- monoclinic Ga5AlAs6 (Cm): HSE06@PBE computed lowest direct band-gap energy E_dir 1.014 eV
- orthorhombic Na6Cl5I (Cmmm): HSE03 computed lowest direct band-gap energy E_dir 5.567 eV
- trigonal ScBN2 (P3m1), using the AlBN2 cell parameters: PBEsol+SOC computed lowest direct band-gap energy E_dir 2.000 eV
- wurtzite SiGe (P63mc): GGA-PBEsol computed lowest direct band-gap energy E_dir 0.410 eV